- low-density a-InGaZnO4 model with ρ = 5.24 g·cm⁻³, O atom (neighbours Zn at 1.90 Å (which has 4 O), In at 2.08 Å (4 O), Zn at 2.16 Å (4 O), In at 2.23 Å (5 O); 3.98 Å from the defect) at an O vacancy (charge +2; the missing O was bonded to 3 In and 1 Zn; nearest metals In at 2.4 Å, In at 2.6 Å, Zn at 2.8 Å, In at 3.2 Å and Zn at 3.3 Å), spectrum broadened by 1 eV, photon energies calibrated using the experimental ZnO peak: LAK with a full core hole on r2SCAN geometries (remark: such values missed their lab check; a learned potential made the glass; includes a lasting rearrangement of the glass) O K-edge absorption threshold (taken at a cross-section of 0.25 Mb) 531.44 eV, E_centroid (O K-edge XAS, 528–548 eV) 538.21 eV, O K-edge NEXAFS peak position (1st of 3) 533.3 eV, O K-edge NEXAFS peak energy (2nd peak out of 3) 537.0 eV, photon energy at the 3rd of 3 O K-edge absorption maxima 544.3 eV